Computed values

| compound | symmetry | system | functional | remark | formation energy per atom [eV/atom] | observed |
|---|---|---|---|---|---|---|
| V3PdN | Pm-3m | - | PBEsol | - | -0.7 | - |
| ZrTaNi2Ge4 | P4mm | - | SevenNet-l3i5 (machine-learned potential) | - | -0.5 | - |
| TaNb2Cu2Al7 | Cm | - | PBEsol | - | -0.2 | - |
| CdSn3Te4 | R-3m | - | PBEsol | - | -0.3 | - |
| Ba6SbP5 | P31m | - | BLYP | - | -1.2 | - |
| TaSn2S6 | R-3 | - | HSE06 | doubtful: it includes the strain energy of another functional's geometry | -0.6 | - |
| AsS | Fm-3m | - | mBEEF | doubtful: it includes the strain energy of another functional's geometry | 0.4 | AsS (β, realgar): formation enthalpy = -31 kJ/mol (298.15 K) |
| SbAs3S4Te2 | Cm | - | HSE06 | - | 0.0 | - |
| V3WSi2C6 | P3m1 | P3m1 order with 8% unlike pairs | r2SCAN | doubtful: it includes the strain energy of another functional's geometry | 0.1 | - |
| Y3PdZn2 | P4/mmm | - | PBEsol | - | -0.5 | - |
| ScPd2Co | P4/mmm | - | MS2 | - | -0.7 | - |
| VMoCo8 | P4/m | - | BLYP | doubtful: it includes the strain energy of another functional's geometry | 0.0 | - |
| Ti3MoRu2 | P4/mmm | - | SevenNet-0 (machine-learned potential) | - | -0.6 | - |
| Au3AgIn3Sb2 | C2221 | - | SevenNet-0 (machine-learned potential) | - | -0.1 | - |
| elpasolite Rb2KYF6 | Fm-3m | - | HSE06 | - | -3.4 | - |
| BaCdBiF | P4/nmm | - | revTPSS | doubtful: it includes the strain energy of another functional's geometry | -1.7 | - |
| CrPt6Pb | P4/mmm | - | OFR2 | - | -0.2 | - |
| V5RuGe2 | P-4m2 | - | WC | doubtful: it includes the strain energy of another functional's geometry | -0.4 | - |
| YSc4Ni5 | P4/mmm | - | r2SCAN | - | -0.4 | - |
| AlSe | Fm-3m | - | SevenNet-l3i5 (machine-learned potential) | - | -0.4 | - |
| NaTlRuF6 | F-43m | - | PBEsol | - | -2.0 | - |
| HfTaSnSe6 | P3m1 | - | SCAN | doubtful: it includes the strain energy of another functional's geometry | -0.8 | - |
| Zr4PtIn2Ga | I4/mmm | - | r2SCAN+SOC | doubtful: it includes the strain energy of another functional's geometry | -0.6 | - |
| Zr4S2Se5Te | P3m1 | - | HSE06+D3(BJ) | doubtful: it includes the strain energy of another functional's geometry | -1.5 | - |